Computed values

zincblende indium phosphide in F$\bar{4}$3m, No. 216, phosphorus-carbon pair (P$_{\mathrm{In}}$–C$_{\mathrm{P}}$), charge state +1 | DFT (r2SCAN) (remark: such values missed their lab check, which had only other elements; one k-point can split like atoms by about 0.3 eV) | initial-state P 2p binding-energy shift from the perfect crystal (one atom 0.9 Å from the defect's centre) 3.20 eV | initial-state P 2p binding-energy shift from the perfect crystal (mean over 3 atoms 2.8 Å from the defect's centre) 0.97 eV | initial-state In 3d binding-energy shift from the perfect crystal (mean over 3 atoms 2.9 Å from the defect's centre) 0.48 eV | initial-state In 3d binding-energy shift from the perfect crystal (mean over 6 atoms 4.3 Å from the defect's centre) 0.34 eV | initial-state P 2p binding-energy shift from the perfect crystal (mean over 2 atoms 4.3 Å from the defect's centre) 0.15 eV | initial-state In 3d binding-energy shift from the perfect crystal (mean over 3 atoms 5.1 Å from the defect's centre) 0.48 eV
zincblende gallium phosphide in F$\bar{4}$3m, No. 216, oxygen-nitrogen pair (O$_{\mathrm{P}}$–N$_{\mathrm{P}}$), charge state -1 | DFT (r2SCAN) (remark: such values missed their lab check, which had only other elements; one k-point can split like atoms by about 0.3 eV) | initial-state P 2p binding-energy shift from the perfect crystal (one atom 3.5 Å from the defect's centre) -0.50 eV | initial-state Ga 2p binding-energy shift from the perfect crystal (one atom 3.8 Å from the defect's centre) -0.08 eV | initial-state Ga 2p binding-energy shift from the perfect crystal (one atom 3.9 Å from the defect's centre) -0.37 eV | initial-state P 2p binding-energy shift from the perfect crystal (one atom 4.1 Å from the defect's centre) -0.22 eV | initial-state Ga 2p binding-energy shift from the perfect crystal (one atom 4.1 Å from the defect's centre) -0.01 eV | initial-state Ga 2p binding-energy shift from the perfect crystal (one atom 4.3 Å from the defect's centre) -0.48 eV